First-principles data

As measured, undoped AlN (zinc blende, F-43m) has a band gap of 5.34 eV (indirect). We ran HSE06 hybrid DFT on a gold-for-aluminum substitution (Au_Al) in zinc-blende AlN (site fraction 1/16) and found that its theoretical widest gap near the Fermi level is 2.775 eV, its theoretical gap between filled and empty levels is 0.216 eV, its net spin moment of the cell is 2 μB and its largest spin moment on one atom is 0.511 μB.
We ran HSE06 hybrid DFT on Ag3CdBi8S15 (P1) (middle pair) and found that its theoretical widest gap near the Fermi level is 1.173 eV and its theoretical gap between filled and empty levels is 0.000 eV.
We ran r2SCAN meta-GGA on the (110) TaRh₈ surface (I4/mmm) (slab thickness = 11.4 Å) and found that its density of states within about 0.2 eV of the Fermi level is 1.283 states/eV per atom.
When Au substituting for Cu in Nb2Ni9Cu (P4/mmm) (1 in 4) is calculated with r2SCAN meta-GGA, the substitution energy is 0.28 eV.
We ran vdW-DF3-opt1 on CaPb₂Te₃ (Immm) (remark: doubtful: it includes the strain energy of another functional's geometry) and found that its formation energy is -0.82 eV/atom.
When Zr₂TaS₅Te (Cm) is calculated with r2SCAN+D3(BJ), the bulk modulus is 34 GPa.
We ran HSE06 hybrid DFT on a (10-10) film of YPt2Ga (about 11 Å thick (on the ordered crystal's own axes)) and found that its work function is 3.64 eV.
We ran r2SCAN meta-GGA on a nickel-for-nitrogen substitution (Ni_N) in pyrite-type SiN₂ (site fraction 1/32) and found that its net spin moment of the cell is 1 μB and its largest spin moment on one atom is 0.366 μB.
When a neutral boron vacancy defect (Vac_B) (4-fold site) in α-EuB₃O₆ (relative to the pure elements, supercell of 40 atoms) is calculated with DFT (PBEsol), the formation energy is 9.73 eV.
When Hf4Pt2NiPdGe4 (Cm) is calculated with BLYP (remark: doubtful: it includes the strain energy of another functional's geometry), the formation energy is -0.75 eV/atom.
When the (001) CaCl2-type PtO₂ surface (slab thickness = 7.9 Å) is calculated with DFT (PBEsol), the work function is 5.73 eV.
When CsRbK₂Pt₂Te₄ (C2) is calculated with HSE06 hybrid DFT (remark: doubtful), the electron effective mass is 0.43 m_e.
When Mg₃Ga₂Al (Ibam) is calculated with PET-OMat-S (machine-learned potential), the volume is 20.3 Å³/atom.
We ran HSE06 hybrid DFT on Zr₃RuRh₂ (P4/mmm) and found that its density of states within about 0.4 eV of the Fermi level is 0.626 states/eV per atom.
We ran HSE06 hybrid DFT on a boron-for-nitrogen substitution (B_N) (next to 2 Nb and 4 Ti) in Ti₃Nb₂C₂N₃ (I4/mmm) (site fraction 1/15) and found that its density of states within about 0.4 eV of the Fermi level is 0.305 states/eV per atom.
We ran r2SCAN meta-GGA on ZrSnS₄ (P2₁) and found that its volume is 22.0 Å³/atom.